{"compound": "4H-SrMnO3", "method": "PBE", "D_calc [g/cc]": 5.34, "decomposition energy (negative if stable) [meV/atom]": -20, "cohesion energy [eV/atom]": 5.28}
{"compound": "WMn2Co4Ge", "space_group": "P4/mmm", "method": "r2SCAN", "D_calc [g/cc]": 10.22, "cohesion energy [eV/atom]": 4.80, "N(E_F) [per eV per atom]": 0.44}
{"compound": "Rb2PtH4", "space_group": "I4/mmm", "method": "r2SCAN", "D_calc [g/cc]": 4.21, "decomposition energy (negative if stable) [meV/atom]": -37, "cohesion energy [eV/atom]": 2.84}
{"compound": "Li3MgCd2P3", "space_group": "C2/m", "method": "r2SCAN", "D_calc [g/cc]": 3.57, "cohesion energy [eV/atom]": 2.73}